crystal, symmetry, case, method, remark, result
ordered Cd0.25Zn0.75Se0.25Te0.75, P3m1, -, DFT-PBEsol, without LO-TO splitting, highest phonon wavenumber at q = 0 (without LO–TO splitting) 199 cm^-1
ordered Sn0.5Si0.5O2, I-4, -, GW (G₀W₀@PBE), -, computed minimum vertical band gap 6.233 eV
TiSi2C3, P3m1, +1% uniaxial strain along [0001], PET-OMat-S (machine-learned potential), -, volume per atom 11 Å³ per atom
ordered PbZr0.5Ti0.5O3, Pmm2, -0.75% biaxial strain in the (001) plane, SevenNet-0 (machine-learned potential), -, volume per atom 15 Å³ per atom
Co3In2Bi2, C2/m, -, SevenNet-0 (machine-learned potential), -, VRH shear modulus G 29.66 GPa; Young's modulus (Voigt–Reuss–Hill average) 80.59 GPa; Poisson's ratio νH in the Hill approximation 0.359; longitudinal sound velocity vl (polycrystalline) 3.638 km/s; polycrystalline transverse sound velocity 1.708 km/s; Debye temperature derived from elastic moduli 213.6 K
SrFePt, Imma, +1.2% uniaxial strain along [100], DFT-PBEsol, -, computed band gap 0.0 eV
HfWN2, Cm, -, AM05, -, enthalpy of formation -0.9 eV/atom
Nb3Mo5N8, Cm, -, DFT-PBE, -, lattice parameter a 9.988 Å; b 5.806 Å; lattice parameter c 5.730 Å; crystal density 8.700 g/cm^3; mean nearest-neighbour (NN) spacing 2.185 Å; β angle of the conventional unit cell 90.13 degrees